hybrid DFT (HSE06) run on NaIrS2 in R-3m finished: theoretical smallest direct band-gap energy Eg,dir = 2.29 eV
hybrid DFT (HSE06) run on monoclinic MgCu₂SiTeSe₃ in Cm, No. 8 finished: theoretical smallest direct band-gap energy Eg,dir = 1.78 eV
hybrid DFT (HSE06) run on tetragonal SnZn₂SiP₄ in I4̄, No. 82 finished: theoretical smallest direct band-gap energy Eg,dir = 2.20 eV, mass density = 3.99 g/cc, E_compound − E_competing phases = 8 meV atom⁻¹
DFT (r2SCAN) run on monoclinic RuZnO₄ in P2/c, No. 13 finished: theoretical smallest direct band-gap energy Eg,dir = 0.17 eV